Calculated properties

BiAsF10 [P4/m] was studied in SevenNet-0+D3(BJ) (machine-learned potential) (remark: doubtful: the cell and its end members may not have kept one structure), where its mixing enthalpy with respect to I4/m BiF5 and I4/m AsF5 equals 34.18 meV atom⁻¹.